Simulation summary

Crystal & Case & Method & Remark & E_des of the gaseous product [eV] \\
\hline
a-SiO2 with 4.1 OH/nm² & etch step (*O)2SiF2 + HF(g) + NH3(g) → (*O)SiF3 + *OH + NH3(g) (HF breaking the Si-O back bond, with NH3 as the proton's relay), initial bond lengths at one Si site: Si–F 1.58 and 1.58 Å, Si–O 1.59 and 1.61 Å, cell area 1.45 nm² & RPBE//r2SCAN+rVV10 & not checked against measurements; a better way to the gas may need less; one patch of a glass that a learned potential made; one site of one small amorphous model; the product is barely a minimum; the reference surface relaxed to a lower form; the surface is metastable, as it has a lower form & 0.38 \\